First-principles data

crystal & system & theory & remark & result \\
\hline
amorphous SiO2 of ordinary density, built by bond switching & one Xe atom, at one cell's lowest site, centred 2.8 Å from the nearest atom of the undisturbed glass, closest contact Xe to O 3.04 Å, at rest & r2SCAN+rVV10 & the glass is a bond-switching model & net Bader charge of the xenon atom 0.05 e; max. atomic displ. (host atoms) 0.27 Å; distortion energy of the glass matrix 0.12 eV \\
bare hexagonal La2O3(0001) & Xe atom (bonded to La of the surface) of reacted XeF2 (split into Xe (on La) and 2 × F (on La)), coverage 0.83 per nm² & r2SCAN on r2SCAN+rVV10 geometries & other products may be lower; a little less sure, as it converged slowly & Bader charge on Xe in the core-hole state, including the charge of the hole 0.94 e; gain in QTAIM electron population of the adsorbate due to the core hole (exaggerates the charge transfer) 0.08 \\
Si$_{0.5}$Ge$_{0.5}$(100)-(2×1) with the dangling bond of every dimer atom saturated by one Cl & Xe atom (no bond to the surface) of reacted XeF2 (split into Xe (with no bond to the surface), F (on Ge and Si) and F (on Si)), 0.82 nm⁻² coverage & r2SCAN on r2SCAN+rVV10 geometries & one random arrangement of the alloy; other products may be lower & Xe Bader charge (ground state) 0.01 e; Bader charge on Xe in the core-hole state, including the charge of the hole 0.98 e; gain in QTAIM electron population of the adsorbate due to the core hole (exaggerates the charge transfer) 0.05 \\